DFT results

Calculations on Ag8RhV7F48 (R-3) with r²SCAN yield a G-modulus of 8 GPa and an E-modulus of 21 GPa.